Computed values

## threefold-coordinated Si atom with one dangling bond and three N neighbours, near the interface between Si₃N₄ and the polar faces of GaN, 1.0 Å into the amorphous Si3N4 from interface 2, the N face, (000-1), of GaN against Si3N4, total charge 0, reaction: Si-H + H′2 → Si-H′ + HH′
HSE06 results
remark: one path at one site in one model; not checked against measurements
reactant-state energy measured from the neutral passivated site and a gas-phase H₂ molecule at infinite separation: 0.89 eV
transition-state energy relative to the isolated neutral passivated site and gas-phase H₂: 2.70 eV
ΔE of the final state (reference: passivated site alone at q = 0 and free H₂): 0.21 eV

## O dangling bond (backed by one Si) near the interface of SiO2 on Si0.75Ge0.25(001) strained to Si, 5.3 Å into the amorphous SiO2 from interface 1, total charge 0, reaction: O-H + H′2 → O-H′ + HH′
HSE06 results
remark: one path at one site in one model; the reactants have a lower arrangement; this method missed its lab check
reactant-state energy measured from the neutral passivated site and a gas-phase H₂ molecule at infinite separation: 0.17 eV

## dangling bond on an N atom bonded to two Ga and one Al, near Si₃N₄/polar-Al₀.₂₅Ga₀.₇₅N interfaces, 1.0 Å into the Al0.25Ga0.75N from interface 2, the N face, (000-1), of Al0.25Ga0.75N against Si3N4, total charge 0, reaction: N-H + H′2 → N-H′ + HH′
RPBE results
remark: one path at one site in one model; an end point may not be fully relaxed; not checked against measurements
reactant-state energy measured from the neutral passivated site and a gas-phase H₂ molecule at infinite separation: 1.22 eV

## N(Si)2 dangling-bond defect near the Si(001)/Si₂N₂O interface, 4.7 Å into the amorphous Si2N2O from interface 2, total charge 0, reaction: N-H + H′2 → N-H′ + HH′
r²SCAN results
remark: one path at one site in one model; not checked against measurements
reactant-state energy measured from the neutral passivated site and a gas-phase H₂ molecule at infinite separation: 0.80 eV
transition-state energy relative to the isolated neutral passivated site and gas-phase H₂: 3.52 eV
ΔE of the final state (reference: passivated site alone at q = 0 and free H₂): 0.80 eV